First-principles data

We ran PBE on Ag1 Au3 Cd3 Co1 (space group P4mm, tetragonal) (-1.6% [001] uniaxial strain) and found that its a-axis lattice constant is 4.298 Å, its length of lattice vector c is 7.856 Å, its crystallographic density D_x is 12.53 g/cm^3, its average distance from each atom to its closest neighbor is 2.868 Å, its shortest Co nearest-neighbour distance is 2.794 Å and its longest Co–neighbour distance in the first coordination sphere is 3.039 Å.
When Cl8 Nb1 Sb1 (space group C2/m, monoclinic) (P = 0.5 GPa) is calculated with PBE+D3(BJ), the a-axis lattice constant is 10.94 Å, the b-axis lattice constant is 5.075 Å, the length of lattice vector c is 10.48 Å, the crystallographic density D_x is 3.204 g/cm^3, the average distance from each atom to its closest neighbor is 2.412 Å and the shortest Nb nearest-neighbour distance is 2.291 Å.